Task: estimate the r²SCAN on HSE06 geometries result for Y on Hf's site in monoclinic HfO2 in P21/c (charge +1, spin 1, about C1 symmetry, nucleus: O with 3 Hf at 2.04 to 2.16 Å, 2.7 Å from the atom with the most spin) (remark: a lower, rearranged state exists).
Answer: ¹⁷O quadrupole coupling constant -1.58 MHz and spin density integrated over the atom's Voronoi cell 0.098 electrons

Task: estimate the PBEsol on HSE06 geometries result for the F–Al complex (F(O)–Al(Si)) in alpha-quartz SiO2 (charge +1, spin 1/2, about C1 symmetry, nucleus: O with 1 Si at 1.65 Å and 1 Al at 1.72 Å, with the most spin) (remark: HSE06, which gave the structure, may spread the hole too far; the sign means little, as η is near 1).
Answer: ¹⁷O quadrupole coupling constant 4.80 MHz